Calculated properties

Pd₈Ru [I4/mmm, no. 139]; r2SCAN; perceptual lightness L*: 88; a* value: 1; CIELAB yellow-blue coordinate b*: 2; CIE 1976 a,b chroma: 2
YCu8Al4 [I4/mmm]; r2SCAN; perceptual lightness L*: 81; a* value: 4; CIELAB yellow-blue coordinate b*: 8; CIE 1976 a,b chroma: 9
Ac2AgIn3 [Cm]; r2SCAN; perceptual lightness L*: 79; a* value: -1; CIELAB yellow-blue coordinate b*: -1; CIE 1976 a,b chroma: 2
In₂Pd₈Sb [C2/m, no. 12]; r2SCAN; perceptual lightness L*: 79; a* value: 1; CIELAB yellow-blue coordinate b*: 6; CIE 1976 a,b chroma: 6
SmNi2Ge2 [I4/mmm]; r2SCAN; perceptual lightness L*: 68; a* value: 0.00; CIELAB yellow-blue coordinate b*: -3; CIE 1976 a,b chroma: 3
Mg2Pt4Zn3 [C2/m]; r2SCAN; perceptual lightness L*: 81; a* value: -1; CIELAB yellow-blue coordinate b*: 5; CIE 1976 a,b chroma: 5
AlNi₇Si₂ [I4/mmm, no. 139]; r2SCAN; perceptual lightness L*: 82; a* value: 0.00; CIELAB yellow-blue coordinate b*: 9; CIE 1976 a,b chroma: 9
RuTiSi [Ima2, no. 46]; r2SCAN; perceptual lightness L*: 80; a* value: 0.00; CIELAB yellow-blue coordinate b*: 0.00; CIE 1976 a,b chroma: 1
In₃ZnPt₄Sr₂ [P-4m2, no. 115]; r2SCAN; perceptual lightness L*: 83; a* value: 1; CIELAB yellow-blue coordinate b*: 13; CIE 1976 a,b chroma: 13
In₈Ba [I4/mmm, no. 139]; r2SCAN; perceptual lightness L*: 92; a* value: 0.00; CIELAB yellow-blue coordinate b*: -1; CIE 1976 a,b chroma: 1
Pd₂Mg₉Y₃ [Immm, no. 71]; r2SCAN; perceptual lightness L*: 81; a* value: 5; CIELAB yellow-blue coordinate b*: 3; CIE 1976 a,b chroma: 6
GaIr₂Mg₈ [C2/m, no. 12]; r2SCAN; perceptual lightness L*: 84; a* value: 0.00; CIELAB yellow-blue coordinate b*: 2; CIE 1976 a,b chroma: 2
Ti3P-type Nb₃Si; r2SCAN; perceptual lightness L*: 80; a* value: 1; CIELAB yellow-blue coordinate b*: 2; CIE 1976 a,b chroma: 2
Zn₁₁Pr [I4₁/amd, no. 141]; r2SCAN; perceptual lightness L*: 86; a* value: -2; CIELAB yellow-blue coordinate b*: -2; CIE 1976 a,b chroma: 3
Zn₂Pd₇Sr₃ [R-3m, no. 166]; r2SCAN; perceptual lightness L*: 80; a* value: 0.00; CIELAB yellow-blue coordinate b*: 4; CIE 1976 a,b chroma: 4
AlAuEr [Pnma, no. 62]; r2SCAN; perceptual lightness L*: 78; a* value: 2; CIELAB yellow-blue coordinate b*: 9; CIE 1976 a,b chroma: 9
Cu₃YO₄ [Pm-3n, no. 223]; r2SCAN+U; perceptual lightness L*: 45; a* value: -4; CIELAB yellow-blue coordinate b*: -12; CIE 1976 a,b chroma: 12
SnAu₃Ag [Cmcm, no. 63]; r2SCAN; perceptual lightness L*: 87; a* value: 0.00; CIELAB yellow-blue coordinate b*: 4; CIE 1976 a,b chroma: 4
TiV2Al4 [I4/mmm]; r2SCAN; perceptual lightness L*: 76; a* value: 1; CIELAB yellow-blue coordinate b*: 8; CIE 1976 a,b chroma: 8
Pt₄La₂Ge₃P [P-4m2, no. 115]; r2SCAN; perceptual lightness L*: 73; a* value: 0.00; CIELAB yellow-blue coordinate b*: 4; CIE 1976 a,b chroma: 4
CuRh₄Mg₅ [P4/mmm, no. 123]; r2SCAN; perceptual lightness L*: 82; a* value: -1; CIELAB yellow-blue coordinate b*: 3; CIE 1976 a,b chroma: 3
IrRhYB₂ [I-4m2, no. 119]; r2SCAN; perceptual lightness L*: 71; a* value: 2; CIELAB yellow-blue coordinate b*: 1; CIE 1976 a,b chroma: 2
MgCu8In3 [R3m]; r2SCAN; perceptual lightness L*: 88; a* value: -1; CIELAB yellow-blue coordinate b*: 2; CIE 1976 a,b chroma: 3
ZnIrCa₂ [R3m, no. 160]; r2SCAN+rVV10; perceptual lightness L*: 76; a* value: 0.00; CIELAB yellow-blue coordinate b*: -3; CIE 1976 a,b chroma: 3